Simulation summary

1. C-on-O substitutional defect near the amorphous Al2O3/amorphous InGaZnO4 heterointerface, within non-crystalline InGaZnO4, 2.8 Å from interface no. 1: TASK (remark: one site in one model; shallow levels aren't counted; includes a wider rearrangement of the stack) stable charge across the gap of amorphous InGaZnO4 4 e